OFR2 gives Fe5Si [P-62m] (+1% biaxial strain in the (0001) plane) a magnetization M of 0.82 μB per atom.
DD-RSH-CAM gives C$_{10}$H$_{14}$O$_{4}$Pt [P-1] a calculated E$_{g}$^dir of 5.663 eV.
rev-vdW-DF2 gives AlP2N3 [P-3m1] a mean density of states in a window of roughly ±0.4 eV centred on E$_{F}$ of 0.185 states/eV per atom.
HSE gives MgCs$_{2}$SiTeSe$_{3}$ [Cm] a calculated band-gap energy of 3.13 eV.